Simulation summary

a single Al adatom at an A-type step on Al(111) with In in every other edge site was studied in DFT-PBEsol (remark: the same calculation in r2SCAN+rVV10 missed its lab check on barriers; the adatom is metastable, as it's lower once it enters or rearranges the surface; the added element's arrangement is assumed), where its activation energy for adatom hopping on the upper terrace equals 0.047 eV, its step-edge diffusion barrier (hopping along the step's foot) equals 0.300 eV, its descent saddle-point energy for the hop mechanism, relative to the upper-edge adsorption site equals 0.603 eV, its saddle-point energy for hopping down the step relative to the terrace-diffusion saddle point equals 0.561 eV, its step-descent barrier by exchange, from the upper step edge equals 0.077 eV and its additional step-edge barrier for exchange descent, taken as descent saddle energy minus terrace saddle energy equals 0.034 eV.
an isolated Cr adatom at the B-type step (triangular microfacet) on Ir(111) was studied in RPBE (remark: the same calculation in r2SCAN+rVV10 missed its lab check on barriers), where its activation energy for adatom hopping on the upper terrace equals 0.175 eV, its step-edge diffusion barrier (hopping along the step's foot) equals 0.335 eV, its descent saddle-point energy for the hop mechanism, relative to the upper-edge adsorption site equals 0.323 eV, its saddle-point energy for hopping down the step relative to the terrace-diffusion saddle point equals 0.176 eV, its step-descent barrier by exchange, from the upper step edge equals 0.744 eV and its additional step-edge barrier for exchange descent, taken as descent saddle energy minus terrace saddle energy equals 0.596 eV.
a single Zr adatom at a densely packed step edge of Pt(100) was studied in r2SCAN+rVV10 (remark: this method missed its lab check on barriers; the adatom is metastable, as it's lower once it enters or rearranges the surface; the program warned about an electronic state), where its activation energy for adatom hopping on the upper terrace equals 1.429 eV, its descent saddle-point energy for the hop mechanism, relative to the upper-edge adsorption site equals 1.754 eV, its saddle-point energy for hopping down the step relative to the terrace-diffusion saddle point equals 0.707 eV, its step-descent barrier by exchange, from the upper step edge equals 0.469 eV and its additional step-edge barrier for exchange descent, taken as descent saddle energy minus terrace saddle energy equals -0.578 eV.